Computed values

Task: estimate the DFT (r2SCAN) result for B19 TiAu (Pmma) (+1.5% isotropic strain within the (001) plane).
Answer: maximum first-shell Au–neighbour separation r_max 3.006 Å and perpendicular strain ε⊥ along the (001) normal -1.336 %

Task: estimate the SOGGA11 result for tetragonal Al1 In1 Li2 Se4 (I4̄).
Answer: mean electronic dielectric constant ε∞ 4.854, direction-averaged n(0) 2.203 and signed birefringence (nε − nω) 0.057

Task: estimate the BEEF-vdW result for tetragonal Ca3 Cu2 Mg1 (P4/mmm) (-1% isotropic strain within the (100) plane).
Answer: average DOS within approximately ±0.2 eV of the Fermi level 0.863 states/eV per atom, strain energy per atom 0.693 meV/atom and mean biaxial stress (tension positive) -0.492 GPa

Task: estimate the DFT (r2SCAN) result for tetragonal Ba2 O6 Ta1 Zr1 (P4/mmm).
Answer: formation energy per atom -3.37 eV/atom

Task: estimate the MS0 result for hexagonal Ru3 W1 (P6₃/mmc).
Answer: average DOS within approximately ±0.2 eV of the Fermi level 1.012 states/eV per atom

Task: estimate the PBEsol+DMFT result for cubic Hf1 Li1 Rh1 Sn1 (F4̄3m).
Answer: largest long-lived d-shell local moment in the paramagnetic state 0.014 Bohr magnetons and maximum short-time (τ = 0) d-shell moment 1.185 Bohr magnetons

Q: What does r2SCAN+D3(BJ)-ATM give for monoclinic Lu1 O4 Y1 (C2/m) (remark: doubtful: it includes the strain energy of another functional's geometry)?
A: The energy of mixing ΔE_mix (reference states: YO₂ and LuO₂, both in space group C2/m) is 2.491 meV/atom.

Task: estimate the DFT (LDA) result for tetragonal Co1 Ga1 Ni2 (P4/mmm).
Answer: average DOS within approximately ±0.2 eV of the Fermi level 1.188 states/eV per atom, mean carrier speed at the Fermi energy 2.132 10⁵ m/s, spin polarization near the Fermi level -43.88 % and largest on-site spin moment 0.995 Bohr magnetons

Q: What does DFT (r2SCAN) give for Mo3Ge (P4/mmm)?
A: The cell volume per atom is 15.2 Å³/atom.

Task: estimate the MACE-MPA-0 (machine-learned potential) result for cubic Ca1 Cd1 Cu4 (F4̄3m).
Answer: lowest optical phonon frequency at Γ (imaginary shown as negative) 83.67 cm^-1

Q: What does DFT-PBEsol give for rhombohedral Si1 Ta5 (R3̄m)?
A: The ρ is 14.90 g cm⁻³, the ⟨dNN⟩ is 2.764 Å, the cell parameter a is 5.320 Å, the c-axis lattice parameter is 12.73 Å and the mean distance between the Ta site and its first-shell neighbors is 2.942 Å.
In experiments on Si1 Ta5 (hexagonal), the density is 12.86 g/cm³ (theoretical density).

Q: What does rVV10 give for monoclinic K3 O4 Sr2 Tl1 (Cm)?
A: The effective mass of electrons is 1.14 m_0.

Q: What does r2SCAN+D3(BJ)-ATM give for tetragonal Ag1 Ba2 Cu1 F2 Te2 (P4̄m2) (pressurized to 4 GPa)?
A: The cell volume per atom is 22.1 Å³/atom.

Task: estimate the DFT-PBEsol result for tetragonal Cr1 Ti4 (I4/m) (+1.5% isotropic strain within the (001) plane) (remark: without LO-TO splitting).
Answer: highest Γ-point phonon frequency 255 cm^-1

Task: estimate the rVV10 result for SnWMoTe6 (Cm).
Answer: average DOS within approximately ±0.2 eV of the Fermi level 0.378 states/eV per atom

Q: What does PET-MAD-S 1.6 (machine-learned potential) give for orthorhombic Ca1 H1 N1 (Pnma)?
A: The lowest optical phonon frequency at Γ (imaginary shown as negative) is 145.3 cm^-1.

Q: What does DFT-PBEsol give for Sc2InGaN4 (R-3m)?
A: The directional harmonic mean hole mass ⟨1/mh*⟩⁻¹ is 0.611 m_0, the polycrystalline shear modulus in the Voigt-Reuss-Hill approximation is 99.61 GPa, the Hill-averaged Young's modulus is 257.4 GPa, the elastic constant C11 is 388.8 GPa and the elastic constant C12 is 137.9 GPa.

Task: estimate the DFT (r2SCAN) result for InScGe2O7 (C2).
Answer: lowest optical phonon frequency at Γ (imaginary shown as negative) 60.89 cm^-1, mean electronic dielectric constant ε∞ 3.583 and direction-averaged n(0) 1.893

Task: estimate the DFT-PBEsol result for cubic Al1 B3 N4 (P4̄3m) (pressurized to 16 GPa).
Answer: cell volume per atom 6.7 Å³/atom

Q: What does DFT (r2SCAN) give for monoclinic Co1 O6 Sr3 (C2/m)?
A: The mean distance between the Sr site and its first-shell neighbors is 2.666 Å.

Q: What does DFT-PBEsol give for orthorhombic Cu2 Ru1 W1 (Amm2)?
A: The formation energy per atom is 0.22 eV/atom.

Q: What does HISS give for ZnCdSn3O8 (Cm)?
A: The effective mass of electrons is 0.30 m_0.

Q: What does DFT (r2SCAN) give for monoclinic Al1 Sn3 Ta4 V4 (P2/m)?
A: The average DOS within approximately ±0.4 eV of the Fermi level is 0.746 states/eV per atom, the highest phonon frequency at q = 0 for the cell used in the calculation is 461.4 cm^-1 and the energy of mixing ΔE_mix (reference states: TaVSn and TaVAl, both in space group Imma) is -5.629 meV/atom.

Task: estimate the hybrid DFT (HSE06) result for trigonal Cd1 Se2 Te1 Zn2 (P3m1).
Answer: calculated energy band gap 0.74 eV